Computed values

KRbF4 (Cmmm) / RPA@r2SCAN (remark: doubtful: the cell and its end members may not have kept one structure) / RbF2–KF2 mixing energy (I4/mmm endmembers as reference): -1.416 meV atom⁻¹